According to HISS, a trivalent silicon defect bonded to three oxygen atoms near the SiO2/Si(001) interface in model 2 (2.6 Å into the amorphous SiO2 from interface 1, total charge 0, reaction: Si• + HF → Si-F + H) (remark: one path at one site in one model; may include a change elsewhere in the stack; not checked against measurements) has an E(separated products) − E(separated reactants) of -1.18 eV.